ωB97M-V//ωB97X-D3(BJ) predicts that the reaction TaCl₂(OH)⁺(g) → TaCl₂⁺(g) + OH(g) (remark: not checked against measurements) has a ΔE_diss(0 K) of 6.02 eV.

ωB97M-V//ωB97X-D3(BJ) predicts that the gas-phase dissociation TaF3(NH2)⁻ → TaF2(NH2)⁻ + F (remark: not checked against measurements) has a ΔE_diss(0 K) of 6.68 eV.

ωB97M-V//ωB97X-D3(BJ) gives the gas-phase reaction GeH₂FCl⁻ → GeH₂F + Cl⁻ (remark: not checked against measurements) a ΔE_diss(0 K) of 1.24 eV.

ωB97M-V//ωB97X-D3(BJ) predicts that the gas-phase dissociation SnF(NH2)3⁻ → SnF(NH2)2 + NH2⁻ (remark: not checked against measurements) has a ΔE_diss(0 K) of 2.96 eV.